First-principles data

Q: What does r2SCAN+rVV10 give for NaAlSeS (No. 33)?
A: The average volume per atom is 24.3 Å³ per atom.

Task: estimate the DFT-HSE06 result for AgTaO₃ (No. 2).
Answer: calculated band-gap energy 3.36 eV

Q: What does r2SCAN+rVV10 give for Ge₂(SH)₂S₃ (No. 2)?
A: The formation enthalpy is -0.32 eV atom⁻¹.

Task: estimate the DD-r2SCANH with spin-orbit coupling result for RaI₂ (No. 225).
Answer: lowest direct band-to-band transition energy minus band gap in DD-r2SCANH 0.03 eV